First-principles data

| Crystal | System | Functional | Remark | Transition level above valence band of amorphous Si3N4 (+4/+2) [eV] | Transition level below conduction band of amorphous Si3N4 (+4/+2) [eV] | Transition level above valence band of amorphous SiO2 (+4/+2) [eV] | Transition level below conduction band of amorphous SiO2 (+4/+2) [eV] |
|---|---|---|---|---|---|---|---|
| interstitial silicon near the interface of SiO2 on Si3N4 | 6.6 Å deep into amorphous Si3N4 (interface 2), Q = +4 bonded to 4 N, Q = -2 bonded to 1 H + 2 N + 1 Si | HSE06 | one site in one model; the glass itself may hold the carrier; includes a wider rearrangement of the stack; its rebonding leaves an atom further out short of a bond; the defect moves or rebonds away from this site; not converged with the cell's size; this method missed its lab check | 0.88 | 3.56 | 3.23 | 4.25 |